Simulation summary

rev-vdW-DF2 predicts that SiH2N(C(CH3)(NCH3))(CH3) adsorbed on Co/Si-terminated CoSi(100) has a d(N_ads–Co_surf), shortest of 1.96 Å, a d(N_ads–Si_surf), shortest of 2.00 Å, a d(Si_ads–Co_surf), shortest of 2.18 Å, a shortest bond from adsorbate Si to surface Si of 2.78 Å, a maximum C-N bond length within the adsorbate of 1.49 Å and a carbon–carbon bond length in the adsorbate of 1.50 Å.